{"formula": "BeInF3", "sg": "Pca21", "case": "(120) surface", "xc": "r2SCAN+rVV10", "surface energy [J/m²]": 0.24}
{"formula": "La₂Sb (110) surface", "sg": "Pnnm", "xc": "GGA-PBE", "surface energy [J/m²]": 0.40}